DFT results

Calculations on Hg1 S2 Ta1 (space group Pbcm, #57) with r²SCAN+rVV10 yield an atomic volume of 21.5 Å³ per atom. Calculations on TmTl9 (space group P4/mmm) with r2SCAN meta-GGA yield an atomic volume of 29.3 Å³ per atom. Calculations on In1 Li2 Mg1 (space group Fm-3m, #225) with r2SCAN meta-GGA yield an atomic volume of 18.6 Å³ per atom. With r²SCAN+rVV10, we obtain for Ca1 H6 La1 Na1 (space group P-6, #174) an atomic volume of 12.5 Å³ per atom. Calculations on Al1 Au1 Lu1 (space group P-62m, #189) with r2SCAN meta-GGA yield an atomic volume of 19.8 Å³ per atom. With HSE06 hybrid DFT, we obtain for Cr2 Ni1 S2 Se2 (space group C2/m, #12) an atomic volume of 17.8 Å³ per atom. Calculations on B1 Cl4 Li1 (space group I-4, #82) with DFT (PBEsol) yield an atomic volume of 23.2 Å³ per atom. With r2SCAN meta-GGA, we obtain for Ca1 P2 Pa1 (space group Fd-3m, #227) an atomic volume of 23.6 Å³ per atom. With rVV10, we obtain for mercury(I) oxide (space group P-1, #2) an atomic volume of 20.2 Å³ per atom. Calculations on Li1 Si1 Zn1 (space group F-43m, #216) with r2SCAN meta-GGA yield an atomic volume of 16.4 Å³ per atom. Calculations on Cs2Tl2V2O7 (space group P-3m1) with r2SCAN meta-GGA yield an atomic volume of 20.4 Å³ per atom. Calculations on chalcopyrite CaGeN2 with DFT-LDA yield an atomic volume of 12.6 Å³ per atom.